Simulation summary

Formula; Symmetry; Method; Remark; ΔHf [eV atom⁻¹]
MgHgSe2; P-4m2; DFT-r2SCAN; -; -0.85
ordered NbW₀.₅Mo₀.₅; P4/mmm; PET-OMat-S (machine-learned potential); -; -0.06
Co₂P₂Ti; I4/mmm; DFT-r2SCAN; -; -0.73
CuMnSi; Cm; DFT-HSE06; doubtful: it includes the strain energy of another functional's geometry; 0.12
ordered Sc₀.₅Ga₀.₅YN₂; Cmmm; SevenNet-l3i5 (machine-learned potential); -; -1.22
Cd₂MgSe₅Sn₂; R3̄m; DFT (LDA); doubtful: it includes the strain energy of another functional's geometry; -0.58
ordered RuRhCuAl₀.₅Ga₀.₅; P4mm; PET-OMat-S (machine-learned potential); -; -0.19
Mo₂Se₂Te₄W; P3m1; r²SCAN+rVV10; -; -0.36
NiIr2Cu3; Pmmm; rMS-RPBEl; doubtful: it includes the strain energy of another functional's geometry; 0.12
AlAs₂Ga₅P₄; Cm; DFT-PBEsol; -; -0.39
Al₂CoFeIr₂Zr₂; P4̄m2; DFT-HSE06; -; -0.82
PtSbSe; P3m1; DFT-PBEsol; -; -0.38
As₄Ga₄InN; R3m; PET-MAD-S 1.6 (machine-learned potential); -; -0.34
MgPb2SnTe3S; Pm; DFT-r2SCAN; -; -0.60
Al₄As₄TeZn; R3m; DFT-PBEsol; -; -0.41
Sc4SnSbTe2; P2/m; r²SCAN+D3(BJ)-ATM+SOC; doubtful: it includes the strain energy of another functional's geometry; -1.17